First-principles data

Calculations on neutral In on the Ga site (site 2 of 3) in In<sub>3</sub>Ga<sub>3</sub>PAs<sub>5</sub> [Pm] (24-atom cell, from the pure elements) with HSE06 (remark: doubtful: it includes the strain energy of another functional's geometry) yield a defect formation energy of 0.29 eV.

With BEEF-vdW, we obtain for the neutral Cl vacancy (site 3 of 3) in TlZnCl<sub>3</sub> [Cc] (30-atom cell, from the pure elements) (remark: doubtful: it includes the strain energy of another functional's geometry) a defect formation energy of 3.45 eV.

With r²SCAN+SOC, we obtain for a neutral P-on-Pd antisite in Ba8Pd3P [R-3m] (24-atom cell, from the pure elements) (remark: doubtful: it includes the strain energy of another functional's geometry) a defect formation energy of -1.72 eV.

Calculations on a neutral Co vacancy (site 5 of 7) in PdCo7Si2Ge2 [Pm] (24-atom cell, from the pure elements) with HSE06 (remark: doubtful: it includes the strain energy of another functional's geometry) yield a defect formation energy of 1.43 eV.

Calculations on the neutral Pt vacancy in CaLaPt<sub>4</sub> [F-43m] (24-atom cell, from the pure elements) with PBEsol yield a defect formation energy of 2.57 eV.

With r²SCAN+D3(BJ), we obtain for neutral As on the P site (site 4 of 5) in In<sub>6</sub>GaP<sub>5</sub>As<sub>2</sub> [Cm] (42-atom cell, from the pure elements) a defect formation energy of 0.08 eV.

Calculations on neutral Na on the Tl site (next to 5 K, 1 Na and 6 Tl) in K<sub>8</sub>Na<sub>3</sub>Tl<sub>13</sub> [R-3m] (24-atom cell, from the pure elements) with r²SCAN+SOC (remark: doubtful: it includes the strain energy of another functional's geometry) yield a defect formation energy of 0.69 eV.

With r²SCAN, we obtain for the neutral Zr vacancy in HfZrMnFe [F-43m] (32-atom cell, from the pure elements) (remark: doubtful: the cell may not be fully relaxed) a defect formation energy of 2.52 eV.

With PET-OMat-S (machine-learned potential), we obtain for a neutral C interstitial in Ti3IrCo2 [P4/mmm] (24-atom cell, from the pure elements) a defect formation energy of -0.65 eV.

With r²SCAN, we obtain for the neutral In vacancy (site 2 of 3) in ScIn<sub>6</sub>GaN<sub>8</sub> [C2/m] (32-atom cell, from the pure elements) a defect formation energy of 4.75 eV.

With PBEsol, we obtain for the neutral Li vacancy (6-fold site) in K<sub>2</sub>Li<sub>3</sub>I<sub>5</sub> [C2/m] (30-atom cell, from the pure elements) a defect formation energy of 3.43 eV.

Calculations on a neutral interstitial H atom in Nb<sub>10</sub>Ge<sub>7</sub> [P-31m] (34-atom cell, Nb-rich) with r²SCAN yield a defect formation energy of -0.08 eV.